DFT (PBE) gives a film with its surfaces parallel to the (110) planes of CoFe (film thickness ~10 Å) a DOS within ~0.2 eV of EF of 0.657 states/eV per atom, an electron spin polarization in an energy window around EF of -55.24 % and a highest spin magnetic moment among all atomic sites of 2.845 μ_B.
r2SCAN meta-GGA gives a neutral Sb-on-Al antisite (next to 3 P and 1 Sb) in Ga2Al3PSb4 (Cm) (30-atom cell, from the pure elements) a defect formation enthalpy ΔHf of 1.37 eV.